DFT results

a Si vacancy with added H near the interface of nitrided SiO2 on 4H-SiC(11-20) (2.2 Å from interface 1, 4H-SiC side) was studied in r²SCAN (remark: one site in one model; the passivant doesn't stay bonded at the defect; the defect moves or rebonds away from this site; includes a wider rearrangement of the stack; its rebonding leaves an atom further out short of a bond; its depth differs with its charge; the same calculation in HSE06 missed its lab check), where its Et − Ev (+3/+2), 4H-SiC equals 0.32 eV.